DFT results

With HSE06, we obtain for Zn on the Al site in yttrium iridium aluminum silicide (YIrAl₄Si₂) (space group P4/mmm) (1-in-16 replacement) (remark: doubtful: it includes the strain energy of another functional's geometry) a substitution energy of 0.39 eV.

With PBEsol, we obtain for Pb on the In site in Hf₆FeIn₂ intermetallic (space group P6̄2m) (1-in-6 replacement) (remark: doubtful) a substitution energy of 0.01 eV.

With vdW-DF-cx, we obtain for Ta on the Ir site (13-fold site) in iridium silicide (Ir₃Si) (space group I4/mcm) (1-in-24 replacement) (remark: doubtful: it includes the strain energy of another functional's geometry) a substitution energy of -1.03 eV.

Calculations on As on the N site (next to 2 Al and 2 Ga) in Ga₂Al₂NP₃ (space group Pm) (1-in-4 replacement) with LDA (remark: doubtful: it includes the strain energy of another functional's geometry) yield a substitution energy of 0.39 eV.

With PBEsol, we obtain for Co substituting for Fe (3-fold site) in Fe5B2Si (space group I4/mcm) (1 in 20) (remark: doubtful: it relaxed to a cell whose proportions differ from the given one's by over 8%) a substitution energy of 0.11 eV.

With HSE06, we obtain for Co on the Mg site in anti-bixbyite Mg₃N₂ (1-in-24 replacement) a substitution energy of 1.25 eV.

Calculations on Cu substituting for Ni (site 1 of 3) in TaNi7 (space group P-6m2) (1 in 21) with r²SCAN yield a substitution energy of -0.11 eV.

With PBEsol, we obtain for Cl on the O site (site 1 of 3) in strontium cobalt rhenium oxide (Sr₂CoReO₆) (space group P2₁/c) (1-in-24 replacement) (remark: not the ground state; doubtful) a substitution energy of 2.89 eV.

With HSE06, we obtain for Si on the As site (site 2 of 6) in In₆GaPAs₆ (space group Cm) (1-in-18 replacement) a substitution energy of 1.94 eV.

Calculations on Pb on the Ag site in a sheet of silver hafnium chloride (Ag₂HfCl₆) (1-in-8 replacement) with LDA (remark: doubtful: it includes the strain energy of another functional's geometry) yield a substitution energy of 0.14 eV.

With r²SCAN+D3(BJ)-ATM+SOC, we obtain for Sn on the In site (site 1 of 2) in Pd₁₂CuIn₃ intermetallic (space group P4/mmm) (1-in-6 replacement) a substitution energy of -0.12 eV.

With N12, we obtain for Sn substituting for Sb (site 3 of 4) in Na3InSb2 (space group P21/c) (1 in 16) (remark: doubtful) a substitution energy of 0.90 eV.